Simulation summary

hafnium silicate (I4_1/amd), aluminum atom occupying a silicon lattice site paired with a phosphorus atom occupying a silicon lattice site, charge -1, spin 1/2, about C1 symmetry, nucleus: Si with 4 O at 1.62 to 1.63 Å, 5.5 Å from the atom with the most spin; r2SCAN on HSE06 geometries (remark: this charge is never the stable one); Voronoi spin population of the atom 0.001 electrons